Computed values

VPt3Zn2 (P4/mmm), +1.6% biaxial strain in the (001) plane | PBEsol | calculated Eg 0.0 eV
elemental tin (Cmcm), under biaxial strain of -1.5% in the (001) plane | GFN1-xTB (tight binding) | strain energy per atom 3.608 meV/atom | average in-plane stress (tensile positive) -0.959 GPa